Simulation summary

Calculations on Ge-site Al (site 1 of 3) in monoclinic GeSiCSn (Cm, No. 8) (1 in 6) with MACE-MPA-0 (machine-learned potential) (remark: doubtful: it relaxed to a cell whose proportions differ from the given one's by over 8%) yield a ΔE_sub of 0.27 eV. Calculations on the (101) tetragonal CaFe2Si2 surface (I4/mmm, No. 139) (7.2 Å film) with DFT-PBEsol yield a density of electronic states g(E) within roughly 0.2 eV on either side of the Fermi level of 0.547 states/eV per atom, a spin polarization near the Fermi level of -32.61 % and a maximum site-projected spin moment of 1.428 μB. Calculations on orthorhombic Rb2ZnGe (Cmcm, No. 63) with DFT-PBEsol (remark: without LO-TO splitting) yield an ω_max(Γ) of 267 1/cm. Calculations on Rh4As4TeSe3 (R3) with DFT-HSE06 yield a calculated bandgap energy of 1.26 eV. With SevenNet-0 (machine-learned potential), we obtain for the (001) LiVSi2O6 pyroxene surface (4.9 Å film) a surface formation energy of 1.22 J/m2. Calculations on a sheet of TaNiTe2 (Pmna) (2 layers) with r2SCAN+D3(BJ) yield a cleaving energy of 0.51 J/m2. Calculations on a neutral Y-on-Mg antisite (4-fold site) in rhombohedral Mg4YCu2 (R-3m, No. 166) (28-atom cell, from the pure elements) with DFT (LDA) (remark: doubtful: it includes the strain energy of another functional's geometry) yield a formation enthalpy of 0.42 eV. Calculations on Se-site P in orthorhombic Cs2MnSe2 (Ibam, No. 72) (1 in 12) with PBEsol+DMFT (remark: not the ground state) yield a largest long-lived d-shell local moment in the paramagnetic state of 4.779 μB and a largest instantaneous d-electron local moment of 4.802 μB. With r2SCAN+D3(BJ), we obtain for the (100) tetragonal ScHfIr2 surface (I4/mmm, No. 139) (4.4 Å film) a work function φ of 3.97 eV. Calculations on a neutral B interstitial in triclinic Pt8PdCu2 (P-1, No. 2) (33-atom cell, from the pure elements) with PET-OMAD-S (machine-learned potential) yield a formation enthalpy of -0.14 eV. With DFT-HSE06, we obtain for filled skutterudite LaRu4As12 (Im-3, No. 204) a density of electronic states g(E) within roughly 0.4 eV on either side of the Fermi level of 0.233 states/eV per atom. Calculations on Sr2TiPtO6 (I4/m) with DFT-PBEsol (remark: doubtful) yield an average electron effective mass of 0.40 mₑ. With optB88-vdW, we obtain for a neutral C self-interstitial in trigonal Nb6C5N (P-31m, No. 162) (36-atom cell) a density of electronic states g(E) within roughly 0.4 eV on either side of the Fermi level of 0.402 states/eV per atom. Calculations on orthorhombic Co2CuAg3Al4 (Amm2, No. 38) with DFT-r2SCAN yield a density of electronic states g(E) within roughly 0.4 eV on either side of the Fermi level of 0.445 states/eV per atom, a spin polarization near the Fermi level of -25.88 % and a maximum site-projected spin moment of 1.994 μB. With DFT (LDA), we obtain for the (10-10) hexagonal Sc3NiAl3Si2 surface (P-62m, No. 189) (5.7 Å film) (remark: doubtful: it includes the strain energy of another functional's geometry) a surface formation energy of 1.72 J/m2. Calculations on the (100) tetragonal YFe2BSi surface (I4mm, No. 107) (7.4 Å film) with DFT (LDA) yield a density of electronic states g(E) within roughly 0.2 eV on either side of the Fermi level of 0.858 states/eV per atom, a spin polarization near the Fermi level of -30.01 % and a maximum site-projected spin moment of 2.158 μB. Calculations on a sheet of LaH2I (R-3m) (2 layers) with MGGAC yield a hole effective mass (harmonic mean over directions) of 1.942 mₑ. With BEEF-vdW, we obtain for hexagonal TiPd2In (P6_3/mmc, No. 194) a density of electronic states g(E) within roughly 0.2 eV on either side of the Fermi level of 0.452 states/eV per atom. With DFT-r2SCAN, we obtain for the (010) monoclinic Ca2Cu2Ga surface (C2/c, No. 15) (5.6 Å film) a mean distance to the closest neighbouring atom of 2.604 Å, a height difference between the highest and lowest nuclei in the film of 4.647 Å and a shortest interatomic distance d_min of 2.362 Å. Calculations on O-site N in cubic Ra2ScPtO6 (Fm-3m, No. 225) (1 in 24) with DFT-HSE06 (remark: doubtful: the cells may be in different spin or electronic states, so their differences needn't come from the stated change) yield a ΔE_sub of 3.90 eV. Calculations on PbCd2STe2 (P3m1) with sX-LDA yield a calculated bandgap energy of 1.21 eV. Calculations on NaLuRuH6 (F-43m) with DFT-HSE06 yield a calculated largest spacing between adjacent energy levels near the Fermi level of 4.063 eV and a calculated energy gap between occupied and unoccupied states of 4.063 eV. With DFT-HSE06, we obtain for Ag3NbSe3Te (R3m) a unit-cell parameter a of 9.077 Å, a unit-cell edge length c of 10.60 Å, a density ρ of 5.146 g/cm^3, a mean distance to the closest neighbouring atom of 2.547 Å and a mean interatomic distance between niobium and its 10 nearest neighbouring atoms of 2.900 Å. With DFT-r2SCAN, we obtain for orthorhombic CdGeAsP (I2_12_12_1, No. 24) an optical absorption threshold at 10 per micron of 1.788 eV, a reflectivity R(λ = 589 nm) of 42.72 %, a RI at 589 nm of 4.172, an extinction coefficient κ (λ = 589 nm) of 1.544, a RI at 193 nm of 1.455 and an extinction coefficient κ (λ = 193 nm) of 2.390.